Simulation summary

r²SCAN predicts that Zr substituting for Ta in Ta2RuCo5 (Cmmm) (1 in 8) has an a of 7.328 Å, a cell length b of 7.332 Å, a lattice constant c of 3.660 Å, an average distance from the impurity site to the 12 nearest atoms of 2.632 Å and a change in cell volume per atom of 0.790 %.